rev-vdW-DF2//r2SCAN+rVV10 run on Si0.5Ge0.5(100)-(2×1), with one Cl on each dimer atom, etch step (*Si)GeCl3 + *Si-Cl → *Si-*Si + GeCl4(g), where the two that stay were already bonded before the step (GeCl4 leaving, with a neighbour's Cl; once the site has reacted with 2 HCl), at the Ge that starts bonded to Cl at 2.15, Cl at 2.15, Cl at 2.15 and Si at 2.43 Å, whose 2.43 Å bond breaks, 1.22 nm² cell (remark: r2SCAN+rVV10 missed its lab check on barriers; includes the strain of a crowded layer; one random arrangement of the alloy) finished: activation energy barrier = 1.58 eV, effective barrier (largest energy rise from an earlier to a later state along the pathway, including desorption) = 1.77 eV
HSE06-D3(BJ)//r2SCAN+rVV10 with a ωB97M-V cluster correction run on F-terminated Si(100)-(2×1) (one F per dimer atom), etch step (*Si)CF3 → *SiF + CF2(g) (CF2 leaving; once the site has reacted with 2 F2; C in place of the reacting Si atom), cell area 1.18 nm² (remark: r2SCAN+rVV10 missed its lab check on barriers; a lower path may exist; other bonds change too; the saddle covers only part of the step) finished: E_act (from an intermediate) = 1.58 eV
HSE06-D3(BJ)//r2SCAN+rVV10 run on otherwise clean Ge(001)-2×1, reaction I* + H* → HI(g) (recombinative desorption) at the two atoms of one dimer (Ge-I and Sn-H), 2.56 nm² cell (remark: r2SCAN+rVV10 missed its lab check on barriers) finished: activation energy barrier (Ea) = 1.41 eV, backward barrier from the adsorbed products = 0.04 eV, overall reaction barrier, maximum energy rise from any state to a subsequent state, including product desorption = 1.98 eV
HSE06-D3(BJ)//r2SCAN+rVV10 run on clean GaN(10-10) surface, reaction Ga(CH3)3(g) → Ga(CH3)2* + CH3* (dissociative adsorption; Ga(CH3)2 goes to the N atom and CH3 to the Ga atom) at two top atoms that face each other across a trough (bare Ga and bare N), 1.32 nm² supercell (remark: r2SCAN+rVV10 missed its lab check on barriers) finished: ΔE‡ (from the adsorbed state) = 0.02 eV, apparent barrier referenced to separated reactants = -1.77 eV, reverse reaction barrier = 0.35 eV
ωB97M-V//r2SCAN+rVV10 run on amorphous SiO2 surface with an OH density of 4.1 nm⁻², reaction O-H* + O-GeCl3* → (O)2GeCl2* + HCl (later ligand exchange; following O-H* + GeCl4 → O-GeCl3* + HCl; the grafted Ge is bonded to one O of the surface), 1.45 nm² supercell (remark: r2SCAN+rVV10 missed its lab check on barriers; a higher saddle may lie on the way; one patch of a glass that a learned potential made) finished: activation energy barrier (Ea) = 1.41 eV, backward barrier from the adsorbed products = 0.98 eV
r2SCAN+rVV10 run on hydroxylated monoclinic ZrO2(-111) with terminal OH at 2.3, bridging OH at 2.3 and H2O at 2.3 per nm², etch step *Zr + *OH + HCl(g) + H2O(g) → *Zr-Cl + H2O(g) + H2O(g) (HCl turning OH into H2O, with H2O as the proton's relay), cell area 1.33 nm² (remark: not checked against measurements; no saddle was found; the barrier from the intact adsorbed state is unknown) finished: activation energy Ea referenced to the path's starting point = 0.00 eV, effective barrier (largest energy rise from an earlier to a later state along the pathway, including desorption) = 1.65 eV
r2SCAN+rVV10 run on hydroxylated wurtzite ZnO(10-10), with 3.0 terminal OH, 3.0 bridging OH and 3.0 H2O per nm², reaction O-H* + MoO2Cl2 → O-MoO2Cl* + HCl (first ligand exchange), 1.34 nm² cell (remark: this method missed its lab check on barriers; other bonds change too) finished: intrinsic activation energy (adsorbed state to transition state) = 0.60 eV, E(TS) − E(separated reactants) = -0.74 eV, reverse barrier (from the adsorbed state) = 0.52 eV, effective barrier with desorption included (largest climb from any state to a later one along the reaction path) = 0.83 eV
r2SCAN+rVV10 run on pristine Ir(111) surface, reaction O2 → O* + O* (dissociative adsorption), 1.02 nm² supercell (remark: this method missed its lab check on barriers) finished: ΔE‡ (from the adsorbed state) = 0.14 eV, apparent barrier referenced to separated reactants = -1.22 eV, reverse reaction barrier = 1.34 eV